crystal  symmetry  system  theory  remark  result
a-In-Ga-O (cation ratio In:Ga = 1:5)  -  O atom (of a hydroxyl; neighbours Ga at 1.96 Å (which has 5 O), Ga at 2.20 Å (6 O), In at 2.34 Å (4 O); H at 0.970 Å; 0.97 Å from the defect) at interstitial H (charge -1; as a hydroxyl; nearest metals Ga at 2.3 Å, Ga at 2.7 Å, Ga at 2.7 Å, Ga at 2.7 Å and In at 2.8 Å)  r2SCAN  such values missed their lab check; a learned potential made the glass; metals trap two of the electrons, and in HSE06 such forms are almost never as stable as charge +1; includes a lasting rearrangement of the glass; the sign means little, as η is near 1  oxygen-17 quadrupolar coupling C_Q -5.87 MHz; quadrupole asymmetry parameter η 0.89
hydroxylated m-HfO<sub>2</sub>(001) with 7.6 bridging OH/nm²  -  band of the O-H stretch of hydrogen-bonded OH bonded to two Hf (the higher in wavenumber of 2 such; one mode per cell) at the reacting site after the step O-H* + (O)2HfCl2* → (O)3HfCl* + HCl (earlier: HfCl4 binds at O-H and loses Cl as HCl, then the grafted group loses Cl as HCl to another O-H; one surface proton had also moved), cell area 1.1 nm²  rev-vdW-DF2  the product may have lower forms  mean bond length ⟨r⟩ of the stretching bonds 0.992 Å
SiHCl<sub>3</sub> on Ru/Si-terminated CsCl-type RuSi(110) precovered with 12.3 F atoms per square nanometre  -  surface cell area 0.97 nm²  rev-vdW-DF2  the surface itself rearranges; the layer rearranges into a lower form than its reference; may include a further rebuilding of the surface  q<sub>Bader</sub>(ads) 0.05 e; ΔΦ<sub>ads</sub> -0.16 eV; highest harmonic vibrational frequency of the adsorbate 2249 cm-1
hydroxylated monoclinic ZrO<sub>2</sub>(-111), with 4.5 bridging OH per nm²  -  reaction O-H* + Ta(NMe2)5 → O-Ta(NMe2)4* + HNMe2 (first ligand exchange), 1.33 nm² supercell  HSE06-D3(BJ)//r2SCAN+rVV10  r2SCAN+rVV10 missed its lab check on barriers; the path ends above the lowest product, and the step's own rise may be far lower  overall barrier E<sub>b</sub> (biggest climb from any state to a downstream state, up to and including desorption) 0.77 eV
bare Ru(0001)  -  band of the symmetric N-H stretch of NH2 bonded to two Ru (2 modes per cell) at the reacting site after the step N2H4 → NH2* + NH2* (N2H4 dissociates at its N-N bond), 1.0 nm² cell  rev-vdW-DF2  not checked against measurements; the product may have lower forms  out-of-plane IR intensity per cell 0.6 km/mol
single adatom of W on Ta(110) with one quarter of its top-layer sites taken by Au  -  -  transition-state theory on r2SCAN+rVV10  not checked against measurements; the added element's arrangement is assumed; the prefactor is assumed, and may be tenfold off  exchange rate per path with a surface atom at 25 °C 1.8e-06 s⁻¹; exchange rate per path with a surface atom at 100 °C 0.0081 s⁻¹; exchange rate per path with a surface atom at 250 °C 120 s⁻¹; exchange rate per path with a surface atom at 400 °C 25000 s⁻¹
a parallel bilayer of GaSe-type AlS on GaS in AbbA CaaC stacking  -  sites lettered from the bottom, anions in capitals, strained to a common lattice  r2SCAN+rVV10  not checked against measurements  E<sub>VBM</sub> relative to the top-surface vacuum level, at k = Γ + 0.20(K − Γ) -6.198 eV; proportion of the valence-band-edge state localised in layer 1 from the bottom 54 %; proportion of the valence-band-edge state localised in layer 2 from the bottom 46 %; CBM energy at the M point referenced to the top-surface vacuum level -4.055 eV; share of the CBM partial charge density in layer 1 from the bottom 10 %; share of the CBM partial charge density in layer 2 from the bottom 90 %
wurtzite GaN  P63mc  Ca on Ga's site next to interstitial Be, charge +1, C1 but nearly Cs symmetry, local vibrational mode: the 8th highest of 9 found about its light atoms, in a phonon gap  r2SCAN  its lab check passed, but had no case like this; further local modes may be missing  harmonic wavenumber ν̃ 482 cm-1
gaseous Ir(iPr-amd)(C2H4)  -  name: (N,N'-diisopropylacetamidinato)(ethylene)iridium  ωB97M-V//ωB97X-D3(BJ)  not checked against measurements  vertical ionization energy 6.28 eV; IP_ad 6.08 eV; adiabatic EA 1.11 eV; vertical electron detachment energy of the anion 1.63 eV
Cr(acac)3 crystal  -  crystalline molecular solid, P21/c symmetry, primitive-cell Z = 4  r2SCAN+rVV10//rev-vdW-DF2  the same calculation in rev-vdW-DF2 missed its lab check on differences between like compounds; melting and decomposition are ignored  decadic logarithm of the saturation pressure p<sub>sat</sub> in Pa at 100 °C -0.8; decadic logarithm of the saturation pressure p<sub>sat</sub> in Pa at 150 °C 1.5; decadic logarithm of the saturation pressure p<sub>sat</sub> in Pa at 200 °C 3.4
GeS<sub>2</sub> (amorphous)  -  reaction Ge-S + HCl → Ge-Cl + H-S of one molecule with one Ge-S bond, one representative site, d(Ge–S) = 2.27 Å, ∠Ge–S–Ge = 82°, attacked Ge bound to 4 S, leaving S to 2 Ge  r2SCAN+rVV10  barely checked against measurements; a learned potential made the glass; probably about 0.2 eV too low, to judge by coupled cluster on molecules; a higher saddle may lie on the way  barrier height ΔE‡ relative to the infinitely separated molecule and glass 0.87 eV; energy barrier relative to the most stable pre-reaction complex at the bond 1.23 eV
H/Ge(100)-(2×1) (1 ML, one H per dimer atom)  -  N atom (in C8H24N4Ta; bonded to 2 C and Ta; N-C 1.45 Å, N-Ta 1.97 Å; one of 3 alike) of the adsorbed product of the step Ge-H* + Ta(NMe2)5 → Ge-Ta(NMe2)4* + HNMe2, coverage 0.78 × 10¹⁴ cm⁻²  HSE06 ΔSCF on r2SCAN+rVV10 geometries  not checked against measurements; the product may have lower forms  core-level N 1s binding-energy shift relative to N bonded to 2 C and Ta in gaseous Ta(NMe2)5, a mean over 5 such atoms 0.38 eV
a-Ga-Zn-O (cation ratio Ga:Zn = 1:1)  -  Ga atom (bonded to 5 O; to 4 O without the defect; 3.82 Å from the defect) at interstitial H (charge -1; as a hydroxyl; nearest metals Zn at 2.6 Å, Ga at 2.6 Å, Zn at 2.7 Å, Zn at 2.8 Å and Ga at 2.9 Å)  r2SCAN  such values missed their lab check; a learned potential made the glass; metals trap two of the electrons  ⁷¹Ga quadrupolar coupling constant C_Q 16.4 MHz; quadrupole asymmetry parameter η 0.67
alpha-aluminum oxide  No. 167  Ge atom occupying an Al lattice site adjacent to a Si atom occupying an Al lattice site, charge -1, spin 1/2, about C3 symmetry, nucleus: Al with 6 O at 1.84 to 2.01 Å, 4.47 Å from the atom with the most spin, mean of 3 alike  r2SCAN on HSE06 geometries  this charge is never the stable one; the isotropic part lacks core polarization  isotropic ²⁷Al HFCC 5.90 MHz; b(²⁷Al) = (A<sub>∥</sub> − A<sub>iso</sub>)/2 0.59 MHz
SiH<sub>4</sub> adsorbate on a tetragonal WSi<sub>2</sub>(112) slab with Si termination and a pre-existing W adlayer of 18.5 atoms nm⁻²  -  surface cell area 1.24 nm²  optB88-vdW//rev-vdW-DF2  the same calculation in rev-vdW-DF2 missed its lab check on clean surfaces; an adsorbed state may be short-lived; it may split as it lands; the layer is metastable; it binds differently on the clean surface  shift in adsorption energy vs. the clean surface (positive if weaker) -2.39 eV
reaction Ni(tmeda)Cl2* → NiCl2* + tmeda* on Al-terminated NiAl(100)  -  tmeda: tetramethylethylenediamine  rev-vdW-DF2  this method missed its lab check; the barrier may be far too high, as the path may not begin at the reactant's lowest pose; it probably has a faster way to split; only an estimate, as no saddle converged  E<sub>TS</sub> − E<sub>IS</sub>, with the adsorbed reactant as initial state 1.12 eV; saddle-point energy with respect to the gaseous reactant -4.08 eV
tantalum hemicarbide  No. 164  interstitial F, most favorable position, F 4-fold coordinated by Ta, with respect to F in gaseous F<sub>2</sub>  RPBE on rescaled r2SCAN geometries  not checked against measurements  energy of solution ΔE<sub>sol</sub> (ZPE not included) -0.30 eV; E<sub>sol</sub> incl. r2SCAN ZPE -0.23 eV
tetragonal STO  -  Ru atom occupying a Ti lattice site, charge +1, spin 3/2, about C1 symmetry, nucleus: O with 1 Ru at 1.91 Å, 1 Ti at 2.06 Å and 2 Sr at 2.68 Å, 1.91 Å from the atom with the most spin  HSE06  some of the distortion may be the host's own  net p-electron spin within the atom's projector augmented-wave sphere 0.120 electrons
α-titanium  No. 194  interstitial He, in the lowest-energy configuration along its migration path  PBEsol  a rival form or path lies close; this method missed its lab check  relaxation volume 6.7 Å^3
amorphous Si<sub>3</sub>N<sub>4</sub> (NH<sub>2</sub>: 4.3 nm⁻², NH: 4.3 nm⁻²)  -  F atom (in a molecule with no bond to the surface; bonded to C; one of 6 alike) of intact adsorbed hexafluoroacetylacetone (enol), coverage 0.86 × 10¹⁴ cm⁻²  r2SCAN+rVV10  one small patch, and a learned potential made the glass; the surface is metastable, as it has a lower form; at best metastable, as a reacted form is lower  bond length d(F-C) 1.35 Å; Δz above the uppermost heavy atom of the adsorbate-free surface 1.7 Å
a free-standing (001) film of 6 cation layers cut from monoclinic (P21/c) Hf0.5Zr0.5O2  -  Hf and Zr in alternate planes, 2×1 cell, bare, doped with 2 La for Hf and 1 O vacancy per 53 Å² cell, dopants in the outermost cation layer at the face with the lower vacuum level before doping  one-shot HSE06 on r2SCAN+rVV10 orbitals and geometries  the same calculation in r2SCAN+rVV10 missed its lab check; includes a lasting rearrangement of the host  seg. energy w.r.t. mid-film (negative means favorable) -1.215 eV per La
vapor-phase exchange reaction of RhCl3 with SiH3N(CH3)2 yielding Rh(N(CH3)2)Cl2 and SiH3Cl  -  -  transition-state theory with Eckart tunneling on PBE0-D3(BJ)//ωB97X-D3(BJ)  not checked against measurements; in ωB97M-V at 300 °C it's limited by collisions, so only an upper bound; a ground state's spin is unsure; part of the path wasn't followed, so the barrier may be higher; needs a change of spin, so may be far slower; overstated, as the saddle lies below the reactants  log10 k<sub>HPL</sub> (singlet pathway, T = 100 °C, k in cm³/molecule/s) -9.5; log10 k<sub>HPL</sub> (singlet pathway, T = 200 °C, k in cm³/molecule/s) -9.5; log10 k<sub>HPL</sub> (singlet pathway, T = 300 °C, k in cm³/molecule/s) -9.4; log10 k<sub>HPL</sub> (singlet pathway, T = 400 °C, k in cm³/molecule/s) -9.4
InSb (F-43m) with O on 3.12% of the Sb sites (4.5×10²⁰ cm⁻³)  -  periodic array of neutral dopants, at the undoped r2SCAN+rVV10 lattice  r2SCAN  not checked against measurements  average linear lattice expansion if the cell were free to relax -0.629 %; linear lattice strain per unit dopant concentration -13.96 Å^3; calculated change in E<sub>g</sub> due only to the lattice strain from the dopants 0.115 eV
α-quartz SiO2(10-10) with 7.6 vicinal silanols per nm²  -  band of the O-H stretch of hydrogen-bonded OH bonded to Hf and Si (the higher in wavenumber of 2 such; one mode per cell) at the reacting site after the step O-H* + HfCl4 → O-HfCl3* + HCl, 1.3 nm² cell  PBEsol  not checked against measurements; the product may have lower forms; rough, from few k-points  I<sub>IR</sub> per cell (in-plane, x + y) 43 km/mol